First-principles data

Mg3PdAl3Si2 (magnesium palladium aluminum silicide) (P-62m) by r²SCAN -> absorption cross section per particle volume (C_abs/V) for a small sphere immersed in water, 400 to 700 nm 9.4 μm²/μm³, absorption cross section per particle volume (C_abs/V) for a small sphere immersed in water, 700 to 1350 nm 3.0 μm²/μm³
Sr-Pd-Ga compound SrPd2Ga3 (P6/mmm) by r²SCAN -> absorption cross section per particle volume (C_abs/V) for a small sphere immersed in water, 400 to 700 nm 28 μm²/μm³, absorption cross section per particle volume (C_abs/V) for a small sphere immersed in water, 700 to 1350 nm 4.7 μm²/μm³
Pt-Ag compound PtAg15 (P-6m2) by r²SCAN -> absorption cross section per particle volume (C_abs/V) for a small sphere immersed in water, 400 to 700 nm 38 μm²/μm³, absorption cross section per particle volume (C_abs/V) for a small sphere immersed in water, 700 to 1350 nm 1.4 μm²/μm³
Sc-Mg-Pd compound ScMg3Pd12 (P4/mmm) by r²SCAN -> absorption cross section per particle volume (C_abs/V) for a small sphere immersed in water, 400 to 700 nm 16 μm²/μm³, absorption cross section per particle volume (C_abs/V) for a small sphere immersed in water, 700 to 1350 nm 6.6 μm²/μm³
La-Ni-Ru compound La3Ni2Ru (P4/mmm) by r²SCAN -> absorption cross section per particle volume (C_abs/V) for a small sphere immersed in water, 400 to 700 nm 15 μm²/μm³, absorption cross section per particle volume (C_abs/V) for a small sphere immersed in water, 700 to 1350 nm 4.8 μm²/μm³
Ir-Pd-Al compound IrPdAl2 (P4/mmm) by r²SCAN -> absorption cross section per particle volume (C_abs/V) for a small sphere immersed in water, 400 to 700 nm 20 μm²/μm³, absorption cross section per particle volume (C_abs/V) for a small sphere immersed in water, 700 to 1350 nm 8.8 μm²/μm³
Ta5Mo2 (P-1) by r²SCAN -> absorption cross section per particle volume (C_abs/V) for a small sphere immersed in water, 400 to 700 nm 13 μm²/μm³, absorption cross section per particle volume (C_abs/V) for a small sphere immersed in water, 700 to 1350 nm 4.8 μm²/μm³
HfZrCo4B4 (hafnium zirconium cobalt boride) (P4/mmm) by r²SCAN -> absorption cross section per particle volume (C_abs/V) for a small sphere immersed in water, 400 to 700 nm 19 μm²/μm³, absorption cross section per particle volume (C_abs/V) for a small sphere immersed in water, 700 to 1350 nm 4.3 μm²/μm³
Nb3CoAl3Ge2 (niobium cobalt aluminum germanide) (P-62m) by r²SCAN -> absorption cross section per particle volume (C_abs/V) for a small sphere immersed in water, 400 to 700 nm 14 μm²/μm³, absorption cross section per particle volume (C_abs/V) for a small sphere immersed in water, 700 to 1350 nm 3.4 μm²/μm³
Mg2Pt9Sb (P4/mmm) by r²SCAN -> absorption cross section per particle volume (C_abs/V) for a small sphere immersed in water, 400 to 700 nm 11 μm²/μm³, absorption cross section per particle volume (C_abs/V) for a small sphere immersed in water, 700 to 1350 nm 3.4 μm²/μm³
La-Cu-Zn-In compound La2Cu4Zn3In (P-4m2) by r²SCAN -> absorption cross section per particle volume (C_abs/V) for a small sphere immersed in water, 400 to 700 nm 27 μm²/μm³, absorption cross section per particle volume (C_abs/V) for a small sphere immersed in water, 700 to 1350 nm 4.0 μm²/μm³
Mg-Ir-Pt-In compound MgIrPtIn (F-43m) by r²SCAN -> absorption cross section per particle volume (C_abs/V) for a small sphere immersed in water, 400 to 700 nm 20 μm²/μm³, absorption cross section per particle volume (C_abs/V) for a small sphere immersed in water, 700 to 1350 nm 5.8 μm²/μm³